Computed values

- Sr2AuCuP2 (space group P-6m2): GGA-PBEsol (remark: without LO-TO splitting) highest phonon wavenumber at q = 0 (without LO–TO splitting) 278 cm⁻¹
- orthorhombic Ga4BSbAs4 (space group Imm2, #44): PET-OMAD-S (machine-learned potential) (remark: without LO-TO splitting) highest phonon wavenumber at q = 0 (without LO–TO splitting) 533 cm⁻¹
- trigonal RuHfI6 (space group P-31m, #162): LDA (remark: without LO-TO splitting) highest phonon wavenumber at q = 0 (without LO–TO splitting) 216 cm⁻¹
- tetragonal CoRuW2 (space group P4/mmm, #123): GGA-PBEsol (remark: without LO-TO splitting) highest phonon wavenumber at q = 0 (without LO–TO splitting) 238 cm⁻¹
- orthorhombic Cu7Ag2 (space group Immm, #71): EAM (force field) (remark: without LO-TO splitting) highest phonon wavenumber at q = 0 (without LO–TO splitting) 255 cm⁻¹
- cubic Cu3Cr4LuO12 (space group Im-3, #204): GGA-PBEsol (remark: without LO-TO splitting) highest phonon wavenumber at q = 0 (without LO–TO splitting) 603 cm⁻¹
- Mn2O3 (space group R-3), -2% biaxial strain in the (0001) plane: GGA-PBEsol (remark: without LO-TO splitting) highest phonon wavenumber at q = 0 (without LO–TO splitting) 609 cm⁻¹
- C10H4F2O2Se (space group Pnma): rVV10 (remark: without LO-TO splitting) highest phonon wavenumber at q = 0 (without LO–TO splitting) 3183 cm⁻¹